Calculated properties

formula, space group, functional, remark, ΔE_mix vs. R3m Mg₂GaAl₃O₈ and R3m Mg₂GaIn₃O₈ [meV atom⁻¹]
ordered MgGa₀.₅AlIn₀.₅O₄, Cm, DFT (LDA), doubtful: it includes the strain energy of another functional's geometry, 37.59